Calculated properties

Calculations on an In atom (bonded to 5 O; 3.50 Å from the defect) at an O vacancy holding two H (charge +2; as one H on metal and a hydroxyl; the missing O was bonded to 1 In, 2 Ga and 1 Zn; nearest metals Zn at 1.8 Å, In at 2.0 Å, Ga at 2.4 Å, Ga at 2.8 Å and Ga at 3.2 Å) in amorphous InGaZnO_x (In/Ga/Zn molar ratio 1/2/1) with LAK on r²SCAN geometries (remark: such values missed their lab check, which had only other elements; a learned potential made the glass; includes a lasting rearrangement of the glass) yield a ¹¹⁵In NQCC (C_Q) of 270 MHz.

With a mean-field microkinetic model on r²SCAN+rVV10//rev-vdW-DF2 (worse than guessing on published processes), we obtain for thermal ALD of Rh on Rh(111) from Rh(CH2CHCH2)(CO)2, then H2O (doses: 10 Pa for 2 s then 100 Pa for 10 s, with 5 s purges) (remark: this model missed its lab check; the model has no sink for the precursor's carbon, so any that stays limits growth; the slab's lower magnetic state isn't used; no growth of Rh, with solid C favoured; that may be false, as this functional puts deposition too far uphill) a net Rh growth per cycle at 100 °C of 0.00 atoms/nm² and a net Rh growth per cycle at 200 °C of 0.075 atoms/nm².

With HSE06 ΔSCF on r²SCAN geometries, we obtain for the F–Li complex (FO–LiZn) in monoclinic InGaZnO4 in No. 10 (Ga and Zn ordered in rows, charge 0, on the O site with 1 Zn at 1.98 Å and 3 In at 2.15 to 2.17 Å, atom: O with 2 Ga at 1.87 Å, 1 Li at 1.97 Å and 1 Zn at 2.28 Å, 2.0 Å from the defect) (remark: such values missed their lab check) an O 1s XPS chemical shift vs. the equivalent site in the defect-free crystal of -0.50 eV and an O 1s core-level binding energy shift relative to the average over O sites in the perfect crystal of -0.23 eV.

Calculations on the F–Mg complex (FO–MgTi) in anatase (TiO2) (in its lowest form at each charge) with r²SCAN (remark: not checked against measurements) yield a lowest eigenvalue of the elastic dipole tensor in charge state -1, with the Fermi level at the VBM (positive for lattice expansion) of 1.8 eV, an intermediate principal component of the defect elastic dipole in charge state -1, Fermi energy at the valence-band maximum, positive for a defect that expands the host of 6.2 eV and a P_max(q = -1, E_F = E_VBM), largest eigenvalue of the elastic dipole tensor (positive = expansion) of 9.3 eV.

Calculations on an O vacancy holding one H (charge 0; as H on metal; the missing O was bonded to 1 In and 2 Ga; nearest metals Ga at 1.9 Å, In at 2.1 Å, Ga at 2.1 Å, Ga at 3.1 Å and Ga at 3.6 Å) in non-crystalline In-Ga oxide of metal composition In:Ga = 1:5 with LAK on r²SCAN geometries (remark: not checked against measurements; a learned potential made the glass; this form is never the stable one in HSE06) yield an rms EPR linewidth ΔB_rms (whole pattern, In, Ga and H hyperfine structure) of 182.7 mT, an overall ESR hyperfine broadening from In, Ga and H nuclei (standard deviation σ, single dominant nucleus excluded) of 94.5 mT and an unpaired-spin participation ratio relative to the cell size (about 180 atoms) of 0.040.

Calculations on gaseous SiHF2Cl (name: chlorodifluorosilane) with PBE0-D3(BJ)//ωB97X-D3(BJ) yield a vertical IE of 12.59 eV and an adiabatic ionization energy of 12.12 eV.

Calculations on a Cl atom (in Cl3Ti; bonded to Ti) of the adsorbed product of the step O-H* + TiCl4 → O-TiCl3* + HCl on hydroxylated monoclinic HfO2(-111) surface (2.3 terminal OH/nm², 2.3 bridging OH/nm²) (coverage 0.76 per nm²) with r²SCAN+rVV10 (remark: the product may have lower forms) yield a Cl–Ti bond length of 2.24 angstrom and a z coordinate relative to the highest non-hydrogen atom of the slab without adsorbate of 3.0 angstrom.

With rev-vdW-DF2, we obtain for the band of the rock of SnH3 bonded to Ge (2 modes per cell) at the reacting site after the step SnH4(g) → SnH3* + H* (at the two atoms of one dimer (bare Ge and bare Ge)) on Si(001)-(2×1):H surface (termination intact outside the sites involved) (2.4 nm² cell) (remark: not checked against measurements; the product may have lower forms) an infrared intensity per cell for polarization perpendicular to the surface of 2.0 km/mol.

With transition-state theory on optB88-vdW//r²SCAN+rVV10 (no better than guessing on published processes), we obtain for the initial uptake of MoCl5 after the inhibitor trimethoxy(phenyl)silane (100 Pa; a full layer wherever it stays) on bare TiN(100) versus amorphous SiO2 with 4.1 OH per nm² (precursor at 10 Pa) (remark: r2SCAN+rVV10 missed its lab check on sticking probabilities; first steps on ideal surfaces, not a film's selectivity; one patch of a glass that a learned potential made; the slab has a lower form; this approach missed its lab check on selectivity) a lg of the uptake rate on TiN(100) relative to that on SiO2, at 250 °C of 5.6.

Calculations on the reaction P-O + HCl → P-Cl + H-O of one molecule with one P-O bond in phosphosilicate glass with one P to eight Si (modelled as Si32P4O74) (at one 1.6 Å bond picked for a low transition state, with the attacked P bonded to 4 O, and the leaving O to 2 P at an angle of 133° to the bond) with transition-state theory on r²SCAN+rVV10 (remark: not checked against measurements; the glass is a bond-switching model; other bonds change too; may be several orders of magnitude too high; the highest of 2 saddles; rough, as the saddle's unstable mode wasn't resolved; a higher saddle may lie on the way; no tunnelling or back reaction) yield a log10 of the rate constant in s⁻¹ from the pre-reaction complex at 25 °C of -14.5 and a log10 of the rate in s⁻¹, normalized per bond, at the equilibrium gas loading for 1 bar and 25 °C of -17.1.

With RPBE//rev-vdW-DF2, we obtain for CH2CN on the (110) surface of molybdenum (remark: the same calculation in rev-vdW-DF2 missed its lab check) a reaction energy to form it from the gases CH4, NH3 and H2 of 2.24 eV.

Calculations on the reaction SiMe3(NMe2) → SiMe3* + NMe2* (opening one of the surface's Si-O bonds; SiMe3(NMe2) = (dimethylamino)trimethylsilane) on low-cristobalite SiO2(101) carrying 4.9 Si-H moieties per nm² (1.63 nm² cell) with r²SCAN+rVV10 yield a r(Si–O) for the bond formed, product structure of 1.68 angstrom and a r(N–Si) for the bond formed, product structure of 1.72 angstrom.

With DD-PBE0 on HSE06 geometries, we obtain for the vacancy–vacancy complex (VO–VSi) in tetragonal HfSiO4 in No. 141 (charge -3, spin 1/2, about Cs symmetry, nucleus: Si with 4 O at 1.62 Å, 3.64 Å from the atom with the most spin) a ∫(ρ↑ − ρ↓) dV over the atom's Voronoi cell of 0.004 electrons.

Calculations on CH3F on the (111) surface of copper with optB88-vdW//rev-vdW-DF2 (remark: the same calculation in rev-vdW-DF2 missed its lab check on binding energies) yield a ΔG_ads (harmonic approximation, 200 °C, 10 Pa) of 0.74 eV, a ΔG_ads (harmonic approximation, 300 °C, 10 Pa) of 0.93 eV and a ΔG_ads (harmonic approximation, 400 °C, 10 Pa) of 1.11 eV.

Calculations on an O atom (bonded to 2 In and 1 Ga; 3.15 Å from the defect) at an O vacancy (charge +2; the missing O was bonded to 2 In and 1 Ga; nearest metals In at 2.1 Å, In at 2.4 Å, Ga at 2.6 Å, Ga at 3.6 Å and In at 3.7 Å) in non-crystalline In-Ga oxide of metal composition In:Ga = 1:1 with r²SCAN (remark: not checked against measurements; a learned potential made the glass; includes a lasting rearrangement of the glass; without the cell's charged background, about 0.2 eV higher per unit of positive charge; with the core hole its sign may differ) yield a ΔE_B(O 1s, initial state) with respect to the pristine-film O average of -0.39 eV and an initial-state O 1s core-level binding energy shift relative to the same atom in the defect-free structure of -0.22 eV.

With detailed balance with unit sticking on r²SCAN+rVV10//rev-vdW-DF2, we obtain for HfN(100) slab with Hf/N termination carrying adsorbed Hf(N(CH3)2)4 (remark: the same calculation in rev-vdW-DF2 missed its lab check on binding energies; the program warned about an electronic state) a log10 of the desorption rate constant in s⁻¹ at 200 °C of -16.8, a log10 of the desorption rate constant in s⁻¹ at 300 °C of -9.8 and a log10 of the desorption rate constant in s⁻¹ at 400 °C of -5.0.